Computed values

- Cs<sub>2</sub>ZrCl<sub>6</sub> (caesium zirconium chloride) (P-3m1, #164), ε_[1-100] = +1%, uniaxial: HSE12+SOC lowest optical phonon frequency at Γ (imaginary shown as negative) 34.96 1/cm